Relaxed structures from a DFT study of these cases:
- the reaction Ga* + Cl* + Hdmae(g) → Ga(dmae)* + HCl(g) (dmae = 2-dimethylaminoethoxide) at a top Ga atom (originally bonded to 3 N and 2 Cl) on GaN(0001), with three Cl for every four top Ga atoms
- a top Ga atom (originally bonded to 3 N and 2 Cl) carrying 1 dmae (the surface has 1 Cl fewer; dmae = 2-dimethylaminoethoxide) on GaN(0001), with three Cl for every four top Ga atoms

They can include metastable forms and reference structures, such as a clean host or a free molecule. Learned potentials proposed many of the starting structures, and made any amorphous part.

A slab (C4Cl8Ga48H19N49O), relaxed in r2SCAN+rVV10 with the first 57 atoms held:
129
Lattice="11.0056 0 0 -5.5028 9.5311 0 0 0 32.5" pbc="T T F"
H 1.829 0.009 6
H -0.906 1.589 6
H 1.829 3.167 6
H 7.332 3.187 6
H 4.597 4.766 6
H 7.332 6.345 6
H 1.829 6.364 6
H -0.906 7.943 6
H 1.829 9.522 6
N 7.339 0.003 7.02
N 4.586 1.589 6.954
N 10.085 1.589 7.02
N 1.836 3.18 7.02
N 7.339 3.174 7.02
N -0.917 4.766 6.954
N 4.582 4.766 7.02
N -3.667 6.357 7.02
N 1.836 6.351 7.02
N -0.921 7.943 7.02
N 4.586 7.943 6.954
N -3.667 9.528 7.02
Ga 3.708 0.068 7.603
Ga 0.917 1.589 7.639
Ga 6.341 1.589 7.603
Ga 3.708 3.109 7.603
Ga -1.795 3.245 7.603
Ga 0.838 4.766 7.603
Ga 6.42 4.766 7.639
Ga -1.795 6.286 7.603
Ga 3.708 6.422 7.603
Ga 0.917 7.943 7.639
Ga 6.341 7.943 7.603
Ga 3.708 9.463 7.603
N 3.668 0 9.56
N 9.171 0 9.56
N 0.917 1.589 9.56
N 6.42 1.589 9.56
N -1.834 3.177 9.56
N 3.668 3.177 9.56
N 0.917 4.766 9.56
N 6.42 4.766 9.56
N -1.834 6.354 9.56
N 3.668 6.354 9.56
N -4.586 7.943 9.56
N 0.917 7.943 9.56
Ga 1.834 0 10.198
Ga 7.337 0 10.198
Ga -0.917 1.589 10.198
Ga 4.586 1.589 10.198
Ga 1.834 3.177 10.198
Ga 7.337 3.177 10.198
Ga -0.917 4.766 10.198
Ga 4.586 4.766 10.198
Ga -3.669 6.354 10.198
Ga 1.834 6.354 10.198
Ga -0.917 7.943 10.198
Ga 4.586 7.943 10.198
N 1.841 0.001 12.142
N 7.312 0.018 12.135
N 4.572 1.574 12.14
N 10.083 1.581 12.146
N 1.829 3.185 12.135
N 7.359 3.191 12.149
N 4.594 4.738 12.14
N -0.9 4.759 12.147
N 1.861 6.365 12.13
N -0.918 7.912 12.129
N 7.307 6.367 12.151
N 4.586 7.962 12.152
Ga 9.136 0.005 12.789
Ga 0.92 1.592 12.77
Ga 6.397 1.622 12.789
Ga -1.809 3.178 12.815
Ga 3.656 3.153 12.803
Ga 0.942 4.787 12.789
Ga 6.421 4.762 12.81
Ga -1.859 6.326 12.77
Ga 3.706 6.345 12.766
Ga 0.918 7.942 12.752
Ga -4.594 7.973 12.831
Ga -1.824 9.499 12.783
N 0.915 1.599 14.688
N 6.358 1.666 14.721
N 3.638 3.124 14.746
N 0.998 4.836 14.74
N -1.889 6.28 14.701
N 3.758 6.339 14.696
N 0.92 7.938 14.684
N -1.806 9.41 14.722
N 9.062 0.021 14.751
N -1.763 3.18 14.789
N 6.423 4.757 14.76
N -4.611 8.02 14.813
Ga 7.204 0.045 15.339
Ga 1.931 6.428 15.329
Ga -0.896 7.82 15.322
Ga 1.88 0.093 15.431
Ga -0.888 1.545 15.373
Ga 1.817 3.152 15.422
Ga 7.369 3.188 15.405
Ga 4.587 4.708 15.373
Ga -0.823 4.787 15.425
Ga 7.295 6.372 15.39
Ga 4.527 7.996 15.43
Ga 4.492 1.499 15.481
O 2.853 1.27 16.748
Cl -0.524 6.579 17.249
Cl 2.846 7.411 17.243
Cl 5.92 0.316 17.265
Cl 10.67 0.291 17.264
Cl 0.506 3.49 17.297
Cl 7.814 3.104 17.536
Cl 4.327 4.328 17.509
Cl 7.019 6.559 17.537
C 2.89 1.3 18.198
H -1.916 8.791 18.267
H 3.798 1.831 18.481
H 2.037 1.875 18.558
H -3.633 9.006 18.591
C -2.65 9.435 18.783
H 4.833 1.057 20.165
H -0.402 8.832 20.202
N -2.443 9.451 20.218
H -2.409 7.329 20.455
C 4.457 0.118 20.572
H -4.003 8.106 20.593
C -2.942 8.225 20.82
H 4.55 0.163 21.657
H -2.822 8.276 21.903

A slab (C4Cl8Ga48H19N49O), relaxed in r2SCAN+rVV10 with the first 57 atoms held:
129
Lattice="11.0056 0 0 -5.5028 9.5311 0 0 0 32.5" pbc="T T F"
H 1.829 0.009 6
H -0.906 1.589 6
H 1.829 3.167 6
H 7.332 3.187 6
H 4.597 4.766 6
H 7.332 6.345 6
H 1.829 6.364 6
H -0.906 7.943 6
H 1.829 9.522 6
N 7.339 0.003 7.02
N 4.586 1.589 6.954
N 10.085 1.589 7.02
N 1.836 3.18 7.02
N 7.339 3.174 7.02
N -0.917 4.766 6.954
N 4.582 4.766 7.02
N -3.667 6.357 7.02
N 1.836 6.351 7.02
N -0.921 7.943 7.02
N 4.586 7.943 6.954
N -3.667 9.528 7.02
Ga 3.708 0.068 7.603
Ga 0.917 1.589 7.639
Ga 6.341 1.589 7.603
Ga 3.708 3.109 7.603
Ga -1.795 3.245 7.603
Ga 0.838 4.766 7.603
Ga 6.42 4.766 7.639
Ga -1.795 6.286 7.603
Ga 3.708 6.422 7.603
Ga 0.917 7.943 7.639
Ga 6.341 7.943 7.603
Ga 3.708 9.463 7.603
N 3.668 0 9.56
N 9.171 0 9.56
N 0.917 1.589 9.56
N 6.42 1.589 9.56
N -1.834 3.177 9.56
N 3.668 3.177 9.56
N 0.917 4.766 9.56
N 6.42 4.766 9.56
N -1.834 6.354 9.56
N 3.668 6.354 9.56
N -4.586 7.943 9.56
N 0.917 7.943 9.56
Ga 1.834 0 10.198
Ga 7.337 0 10.198
Ga -0.917 1.589 10.198
Ga 4.586 1.589 10.198
Ga 1.834 3.177 10.198
Ga 7.337 3.177 10.198
Ga -0.917 4.766 10.198
Ga 4.586 4.766 10.198
Ga -3.669 6.354 10.198
Ga 1.834 6.354 10.198
Ga -0.917 7.943 10.198
Ga 4.586 7.943 10.198
N 1.859 0.026 12.148
N 7.331 0.005 12.14
N 4.6 1.582 12.143
N 10.091 1.55 12.145
N 7.363 3.197 12.121
N 4.58 4.73 12.134
N -0.918 4.781 12.145
N 1.84 6.355 12.148
N 7.317 6.371 12.127
N -0.923 7.939 12.141
N 4.573 7.929 12.146
N 1.81 3.189 12.156
Ga 6.419 4.77 12.746
Ga 3.699 0.004 12.827
Ga 0.913 1.592 12.816
Ga 6.44 1.619 12.769
Ga 3.648 3.138 12.8
Ga -1.8 3.164 12.754
Ga 0.903 4.789 12.821
Ga 3.682 6.32 12.782
Ga -1.862 6.362 12.785
Ga 0.911 7.946 12.778
Ga -4.592 7.979 12.76
Ga 3.647 9.501 12.823
N 6.509 1.691 14.695
N 3.628 3.081 14.74
N -1.751 3.152 14.678
N 6.421 4.778 14.676
N 3.703 6.247 14.736
N -1.927 6.376 14.734
N 0.905 7.944 14.698
N -4.606 8.024 14.684
N 3.74 0.005 14.795
N 0.901 1.598 14.769
N 0.873 4.831 14.805
N 3.616 9.45 14.799
Ga 7.432 3.265 15.3
Ga 4.611 4.635 15.334
Ga 7.233 6.4 15.33
Ga 1.873 0.033 15.378
Ga 7.24 0.015 15.416
Ga 10.071 1.531 15.394
Ga 1.801 3.195 15.419
Ga -0.997 4.808 15.399
Ga 1.859 6.407 15.377
Ga -0.894 7.918 15.427
Ga 4.579 7.852 15.413
Ga 4.736 1.561 15.511
O 5.872 0.347 16.797
Cl 8.372 4.286 17.207
Cl 5.903 6.719 17.229
Cl 5.047 3.438 17.272
Cl 2.66 7.389 17.286
Cl -0.621 6.866 17.385
Cl 2.125 0.072 17.528
Cl 9.722 1.228 17.527
Cl 1.581 3.59 17.55
C 6.227 0.573 18.185
H 6.714 1.547 18.284
H 1.454 9.341 18.452
H 4.351 1.328 18.896
H -1.031 9.101 18.934
C 5.03 0.501 19.11
H 1.321 8.532 20.377
N 5.475 0.615 20.492
H 4.046 2.057 21.001
H -0.285 8.09 20.991
C 0.488 8.879 20.988
H 3.53 0.389 21.344
C 4.391 1.08 21.342
H 0.852 9.009 22.008
H 4.749 1.179 22.368

A slab (C4Cl8Ga48H19N49O), relaxed in r2SCAN+rVV10 with the first 57 atoms held:
129
Lattice="11.0056 0 0 -5.5028 9.5311 0 0 0 32.5" pbc="T T F"
H 1.829 0.009 6
H -0.906 1.589 6
H 1.829 3.167 6
H 7.332 3.187 6
H 4.597 4.766 6
H 7.332 6.345 6
H 1.829 6.364 6
H -0.906 7.943 6
H 1.829 9.522 6
N 7.339 0.003 7.02
N 4.586 1.589 6.954
N 10.085 1.589 7.02
N 1.836 3.18 7.02
N 7.339 3.174 7.02
N -0.917 4.766 6.954
N 4.582 4.766 7.02
N -3.667 6.357 7.02
N 1.836 6.351 7.02
N -0.921 7.943 7.02
N 4.586 7.943 6.954
N -3.667 9.528 7.02
Ga 3.708 0.068 7.603
Ga 0.917 1.589 7.639
Ga 6.341 1.589 7.603
Ga 3.708 3.109 7.603
Ga -1.795 3.245 7.603
Ga 0.838 4.766 7.603
Ga 6.42 4.766 7.639
Ga -1.795 6.286 7.603
Ga 3.708 6.422 7.603
Ga 0.917 7.943 7.639
Ga 6.341 7.943 7.603
Ga 3.708 9.463 7.603
N 3.668 0 9.56
N 9.171 0 9.56
N 0.917 1.589 9.56
N 6.42 1.589 9.56
N -1.834 3.177 9.56
N 3.668 3.177 9.56
N 0.917 4.766 9.56
N 6.42 4.766 9.56
N -1.834 6.354 9.56
N 3.668 6.354 9.56
N -4.586 7.943 9.56
N 0.917 7.943 9.56
Ga 1.834 0 10.198
Ga 7.337 0 10.198
Ga -0.917 1.589 10.198
Ga 4.586 1.589 10.198
Ga 1.834 3.177 10.198
Ga 7.337 3.177 10.198
Ga -0.917 4.766 10.198
Ga 4.586 4.766 10.198
Ga -3.669 6.354 10.198
Ga 1.834 6.354 10.198
Ga -0.917 7.943 10.198
Ga 4.586 7.943 10.198
N 1.841 0.001 12.141
N 7.312 0.019 12.135
N 4.572 1.574 12.14
N 10.083 1.58 12.146
N 1.829 3.185 12.135
N 7.358 3.191 12.15
N 4.595 4.738 12.139
N -0.901 4.759 12.146
N 1.861 6.366 12.129
N 7.306 6.368 12.15
N -0.917 7.911 12.128
N 4.586 7.962 12.152
Ga 9.136 0.005 12.79
Ga 0.92 1.592 12.771
Ga 6.397 1.622 12.791
Ga -1.809 3.178 12.815
Ga 3.656 3.154 12.803
Ga 0.941 4.789 12.786
Ga 6.422 4.762 12.81
Ga -1.859 6.327 12.769
Ga 3.706 6.345 12.765
Ga 0.919 7.943 12.752
Ga -4.595 7.974 12.832
Ga -1.824 9.498 12.782
N 0.916 1.599 14.69
N 6.357 1.666 14.724
N 3.638 3.125 14.747
N 0.996 4.839 14.736
N -1.889 6.28 14.698
N 3.757 6.337 14.693
N 0.921 7.939 14.683
N -1.806 9.409 14.718
N 9.062 0.021 14.753
N -1.762 3.179 14.789
N 6.424 4.758 14.76
N -4.612 8.021 14.813
Ga 7.204 0.045 15.343
Ga 1.931 6.43 15.328
Ga -0.896 7.82 15.32
Ga 1.881 0.092 15.437
Ga -0.888 1.545 15.373
Ga 1.814 3.158 15.414
Ga 7.369 3.189 15.406
Ga 4.588 4.709 15.373
Ga -0.825 4.789 15.42
Ga 7.295 6.373 15.392
Ga 4.526 7.994 15.428
Ga 4.489 1.497 15.481
O 2.873 1.244 16.752
Cl -0.526 6.596 17.249
Cl 2.857 7.414 17.24
Cl 5.932 0.319 17.273
Cl 10.674 0.305 17.268
Cl 0.52 3.503 17.298
Cl 7.819 3.116 17.536
Cl 4.333 4.337 17.51
Cl 7.034 6.575 17.536
C 2.905 1.317 18.201
H -1.843 8.847 18.442
H 3.82 1.845 18.469
H 2.058 1.922 18.524
H -3.589 8.99 18.589
C -2.645 9.471 18.848
H -0.443 9.348 20.263
N -2.527 9.476 20.292
H 0.931 0.265 20.567
H 4.469 1.45 20.651
C 4.273 0.371 20.779
H 1.91 1.719 20.871
C 1.883 0.62 20.966
H 4.345 0.15 21.846
H 1.916 0.382 22.031

A slab (C4Cl8Ga48H19N49O), relaxed in r2SCAN+rVV10 with the first 57 atoms held:
129
Lattice="11.0056 0 0 -5.5028 9.5311 0 0 0 32.5" pbc="T T F"
H 1.829 0.009 6
H -0.906 1.589 6
H 1.829 3.167 6
H 7.332 3.187 6
H 4.597 4.766 6
H 7.332 6.345 6
H 1.829 6.364 6
H -0.906 7.943 6
H 1.829 9.522 6
N 7.339 0.003 7.02
N 4.586 1.589 6.954
N 10.085 1.589 7.02
N 1.836 3.18 7.02
N 7.339 3.174 7.02
N -0.917 4.766 6.954
N 4.582 4.766 7.02
N -3.667 6.357 7.02
N 1.836 6.351 7.02
N -0.921 7.943 7.02
N 4.586 7.943 6.954
N -3.667 9.528 7.02
Ga 3.708 0.068 7.603
Ga 0.917 1.589 7.639
Ga 6.341 1.589 7.603
Ga 3.708 3.109 7.603
Ga -1.795 3.245 7.603
Ga 0.838 4.766 7.603
Ga 6.42 4.766 7.639
Ga -1.795 6.286 7.603
Ga 3.708 6.422 7.603
Ga 0.917 7.943 7.639
Ga 6.341 7.943 7.603
Ga 3.708 9.463 7.603
N 3.668 0 9.56
N 9.171 0 9.56
N 0.917 1.589 9.56
N 6.42 1.589 9.56
N -1.834 3.177 9.56
N 3.668 3.177 9.56
N 0.917 4.766 9.56
N 6.42 4.766 9.56
N -1.834 6.354 9.56
N 3.668 6.354 9.56
N -4.586 7.943 9.56
N 0.917 7.943 9.56
Ga 1.834 0 10.198
Ga 7.337 0 10.198
Ga -0.917 1.589 10.198
Ga 4.586 1.589 10.198
Ga 1.834 3.177 10.198
Ga 7.337 3.177 10.198
Ga -0.917 4.766 10.198
Ga 4.586 4.766 10.198
Ga -3.669 6.354 10.198
Ga 1.834 6.354 10.198
Ga -0.917 7.943 10.198
Ga 4.586 7.943 10.198
N 1.838 0.033 12.128
N 4.608 1.576 12.122
N 10.056 1.573 12.145
N 1.846 3.179 12.146
N 7.348 3.213 12.135
N 4.58 4.749 12.142
N 1.833 6.362 12.147
N 7.327 6.364 12.148
N -0.939 7.919 12.136
N 4.59 7.948 12.146
N 1.825 9.512 12.135
N -0.893 4.759 12.163
Ga 6.45 1.603 12.748
Ga 0.886 1.611 12.765
Ga 3.689 3.138 12.792
Ga -1.828 3.179 12.81
Ga 0.948 4.767 12.822
Ga 6.404 4.782 12.803
Ga -1.847 6.327 12.811
Ga 3.676 6.352 12.772
Ga 0.885 7.939 12.793
Ga -4.575 7.98 12.765
Ga -1.822 9.53 12.761
Ga 3.639 9.508 12.827
N 6.503 1.631 14.647
N 0.848 1.642 14.688
N 3.735 3.069 14.744
N 3.694 6.346 14.705
N 0.823 7.916 14.729
N -4.553 8.056 14.709
N -1.813 9.529 14.692
N -1.82 3.179 14.764
N 1.005 4.763 14.802
N 6.375 4.815 14.76
N -1.884 6.289 14.773
N 3.597 9.467 14.8
Ga 1.871 0.121 15.299
Ga 4.724 1.481 15.39
Ga 10.036 1.554 15.4
Ga 1.91 3.125 15.409
Ga 7.341 3.219 15.365
Ga -0.873 4.74 15.432
Ga 4.537 4.733 15.384
Ga 1.874 6.411 15.376
Ga 7.268 6.422 15.395
Ga -0.997 7.92 15.406
Ga 4.61 7.909 15.393
Ga 1.707 9.506 15.463
O 5.78 0.488 16.781
Cl 2.277 1.402 17.203
Cl 5.784 6.922 17.258
Cl 2.359 7.602 17.278
Cl 3.463 4.485 17.352
Cl -1.873 7.767 17.433
Cl 9.907 1.123 17.535
Cl 7.173 3.506 17.51
Cl -0.396 4.627 17.549
C 5.982 0.455 18.221
H 7.001 0.794 18.42
H 4.83 2.248 18.383
H 0.373 8.948 18.532
C 5.027 1.355 18.98
H 4.064 0.843 19.147
H 4.742 3.68 20.149
N 5.621 1.788 20.235
H 0.97 9.465 20.735
C 4.811 2.834 20.834
H 3.786 2.495 21.073
C 5.789 0.674 21.153
H 4.832 0.17 21.384
H 5.282 3.173 21.757
H 6.221 1.035 22.086
